Simulation summary

Q: What does r²SCAN, with a whole hole give for V3(O2)F13 (P21/m) (element: O, hole: whole)?
A: The first inflection of the O K edge with a whole hole is 532.1 eV, the first peak of the O K edge with a whole hole is 532.5 eV, the cross-section at the first peak of the O K edge with a whole hole is 3.881 Mb and the tallest peak of the O K edge with a whole hole is 532.5 eV.

Q: What does r²SCAN, with a whole hole give for orthorhombic RuOCl2 (Immm) (element: O, hole: whole)?
A: The first inflection of the O K edge with a whole hole is 529.3 eV, the first peak of the O K edge with a whole hole is 529.7 eV, the cross-section at the first peak of the O K edge with a whole hole is 1.458 Mb and the tallest peak of the O K edge with a whole hole is 529.7 eV.